First-principles data

Within r²SCAN, Mg5Pd3Zn in P63/mcm is found to have a worst-axis ρ0λ of 12.7 ×10⁻¹⁶ Ω m².